Ge7S5Se2 [R-3m]
functional: DFT (PBEsol)
minimum optical phonon frequency ω_min at the Γ point (imaginary modes negative): -90.37 1/cm